formula; space group; method; remark; result
ottemannite tin sesquisulfide; -; r²SCAN + SOC; The undoped crystal's own electrons and holes change the coefficient by 10 μV/K or more up to 10¹⁹ per cm³ at 900 K, and the second set's often at heavier doping and lower temperature too. Those values hang on the gap, and on giving electrons and holes the same relaxation time. r2SCAN usually makes a gap too narrow. HSE06 gives these bands a gap of 1.24 eV; "undoped thermopower at 600 K with ∇T along a 424 uV/K; undoped thermopower at 900 K with ∇T along a 292 uV/K; intrinsic b-axis thermopower at 600 K -295 uV/K; intrinsic b-axis thermopower at 900 K -200 uV/K; c-axis Seebeck coefficient αc (undoped, T = 600 K) -636 uV/K; c-axis Seebeck coefficient αc (undoped, T = 900 K) -471 uV/K"
Ag1 Au2 F12; P1̄, no. 2; r²SCAN+rVV10; -; "E_hull 0.0 meV per atom; cohesive energy of the solid 2.53 eV/atom; ρ_calc 5.97 g/cm³; heat of formation with spin-orbit effects included -1.135 eV/atom"